First-principles data

Sn2Pb4S3Te3 (P3m1) | DFT-r2SCAN | E_f -0.49 eV per atom